Computed values

amorphous multicomponent oxide with In, Ga and Zn cations in a mole ratio of 4:1:1, O atom (bonded to 3 In and 1 Ga; 2.53 Å from the defect) at an O vacancy holding one H (charge +1; as H on metal; the missing O was bonded to 2 In, 1 Ga and 1 Zn; nearest metals Ga at 1.6 Å, Zn at 2.1 Å, In at 2.4 Å, In at 2.5 Å and Ga at 3.2 Å) | LAK on r²SCAN geometries (remark: such values missed their lab check; a learned potential made the glass) | quadrupole coupling C_Q of ¹⁷O 2.07 MHz
amorphous multicomponent oxide with In, Ga and Zn cations in a mole ratio of 1:4:1, O atom (bonded to 3 Ga; 2.91 Å from the defect) at an O vacancy holding one H (charge +1; as H on metal; the missing O was bonded to 1 In, 2 Ga and 1 Zn; nearest metals Ga at 1.8 Å, Zn at 2.1 Å, Ga at 2.3 Å, In at 2.4 Å and Ga at 3.5 Å) | HSE06 on r²SCAN geometries (remark: such values missed their lab check; a learned potential made the glass) | quadrupole coupling C_Q of ¹⁷O 6.61 MHz
amorphous multicomponent oxide with In, Ga and Zn cations in a mole ratio of 2:1:2, O atom (bonded to 3 In and 1 Zn; 2.71 Å from the defect) at an O vacancy holding two H (charge 0; as two H on metals; the missing O was bonded to 3 In and 1 Zn; nearest metals In at 2.0 Å, Zn at 2.1 Å, In at 2.2 Å, In at 2.3 Å and Zn at 3.6 Å) | r²SCAN (remark: such values missed their lab check; a learned potential made the glass) | quadrupole coupling C_Q of ¹⁷O -2.49 MHz | field-gradient asymmetry η 0.20
amorphous In-Ga-O with In:Ga = 1:2, O atom (bonded to 1 In and 2 Ga; 3.34 Å from the defect) at an O vacancy holding one H (charge +1; as H on metal; the missing O was bonded to 1 In and 2 Ga; nearest metals Ga at 1.9 Å, In at 2.3 Å, Ga at 2.5 Å, Ga at 2.8 Å and Ga at 3.5 Å) | LAK on r²SCAN geometries (remark: such values missed their lab check; a learned potential made the glass; the sign means little, as η is near 1) | quadrupole coupling C_Q of ¹⁷O 4.94 MHz
amorphous In-Zn-O with In:Zn = 1:1, O atom (bonded to 4 Zn; 3.97 Å from the defect) at an O vacancy with one H 2.3 Å away (charge -1; as H on metal; the missing O was bonded to 1 In and 3 Zn; the metals nearest to the vacant site are In at 1.5 Å, Zn at 1.7 Å, Zn at 1.9 Å, Zn at 2.4 Å and Zn at 3.4 Å) | r²SCAN (remark: such values missed their lab check; a learned potential made the glass; it may ionize in a larger cell; metals trap two of the electrons, and in HSE06 such forms are almost never as stable as charge +1) | quadrupole coupling C_Q of ¹⁷O 2.09 MHz | field-gradient asymmetry η 0.11
amorphous In-Ga-Zn oxide (In:Ga:Zn = 5:1:3), O atom (bonded to 3 In and 1 Zn; 2.98 Å from the defect) at an O vacancy (charge +2; the missing O was bonded to 2 In and 2 Zn; nearest metals In at 2.1 Å, Zn at 2.4 Å, In at 2.6 Å, Zn at 2.8 Å and Zn at 2.8 Å) | HSE06 on r²SCAN geometries (remark: such values missed their lab check; a learned potential made the glass; includes a lasting rearrangement of the glass) | quadrupole coupling C_Q of ¹⁷O -1.93 MHz
amorphous Ga-Zn oxide (Ga:Zn = 1:5), O atom (bonded to 3 Ga; 2.82 Å from the defect) at an O vacancy holding one H (charge +1; as H on metal; the missing O was bonded to 2 Ga and 1 Zn; nearest metals Ga at 1.7 Å, Zn at 2.0 Å, Ga at 2.9 Å, Zn at 3.1 Å and Ga at 3.4 Å) | r²SCAN (remark: such values missed their lab check; a learned potential made the glass) | quadrupole coupling C_Q of ¹⁷O 5.65 MHz | field-gradient asymmetry η 0.64
amorphous multicomponent oxide with In, Ga and Zn cations in a mole ratio of 4:2:3, O atom (bonded to 2 In and 1 Zn; 2.65 Å from the defect) at an O vacancy with one H 2.2 Å away (charge -1; as H on metal; the missing O was bonded to 1 In, 1 Ga and 2 Zn; the metals nearest to the vacant site are Zn at 1.4 Å, Ga at 1.5 Å, Zn at 2.0 Å, In at 2.4 Å and Zn at 3.4 Å) | r²SCAN (remark: such values missed their lab check; a learned potential made the glass; it may ionize in a larger cell; metals trap two of the electrons, and in HSE06 such forms are almost never as stable as charge +1) | quadrupole coupling C_Q of ¹⁷O 5.98 MHz | field-gradient asymmetry η 0.70
amorphous multicomponent oxide with In, Ga and Zn cations in a mole ratio of 1:3:2, O atom (bonded to 1 In and 2 Ga at 1.83 to 2.22 Å), non-defective cell, melt-quench realization 8 | LAK on r²SCAN geometries (remark: such values missed their lab check; a learned potential made the glass) | quadrupole coupling C_Q of ¹⁷O 4.37 MHz
amorphous multicomponent oxide with In, Ga and Zn cations in a mole ratio of 1:2:1, O atom (bonded to 2 Ga and 2 Zn at 1.84 to 2.18 Å), non-defective cell, melt-quench realization 8 | LAK on r²SCAN geometries (remark: such values missed their lab check; a learned potential made the glass; the sign means little, as η is near 1) | quadrupole coupling C_Q of ¹⁷O -1.97 MHz
amorphous InGaZnO4 (cooled at 3 K/ps), O atom (bonded to 1 In, 1 Ga and 1 Zn; to 1 In, 2 Ga and 1 Zn without the defect; 1.82 Å from the defect) at interstitial H (charge +1; as a hydroxyl; nearest metals Ga at 2.3 Å, Ga at 2.6 Å, In at 2.8 Å, Zn at 2.9 Å and In at 3.0 Å) | r²SCAN (remark: such values missed their lab check; a learned potential made the glass; includes a lasting rearrangement of the glass) | quadrupole coupling C_Q of ¹⁷O -3.09 MHz | field-gradient asymmetry η 0.61
amorphous multicomponent oxide with In, Ga and Zn cations in a mole ratio of 3:2:1, O atom (bonded to 2 In and 2 Ga; 3.61 Å from the defect) at an O vacancy holding one H (charge -1; as H on metal; the missing O was bonded to 1 In, 1 Ga and 1 Zn; nearest metals In at 1.7 Å, Ga at 1.8 Å, Ga at 2.7 Å, Ga at 3.1 Å and In at 3.7 Å) | LAK on r²SCAN geometries (remark: such values missed their lab check; a learned potential made the glass; metals trap two of the electrons, and in HSE06 such forms are almost never as stable as charge +1; includes a lasting rearrangement of the glass; the sign means little, as η is near 1) | quadrupole coupling C_Q of ¹⁷O 2.26 MHz